Computed values

We ran DD-RSH-CAM on As on O's site in ZrO2 (space group Pca21) (on the 4a site with 3 Zr + 1 O neighbours at a mean 2.23 Å) and found that its shortest As–Zr separation, defect charge -1 is 2.43 Å and its As displacement from the ideal lattice site, charge state -1 is 0.67 Å.